Calculations on a surface Zn atom (bonded to 3 O, and to N of the adsorbate; 1.2 Å below the adsorbate-free surface's top heavy atom; one of 2 alike) beside intact adsorbed SiMe2(NMe2)2 on (0001)-oriented wurtzite-phase ZnO, surface-hydroxylated to 5.6 bridging OH groups/nm² (adsorption density 0.92 nm⁻²) with r²SCAN ΔSCF on r²SCAN+rVV10 geometries (remark: its lab check passed, but had no case like this; the slab has an unscreened polarization field; the slab's own field lowers the top's lines by roughly 0.2 eV against the substrate's; a bond of the surface opens) yield a core-level Zn 2p3/2 binding-energy shift (relative to the substrate's own line) of 0.21 eV and an initial-state part of the Zn 2p3/2 shift (relative to the substrate's own line) of 0.17 eV.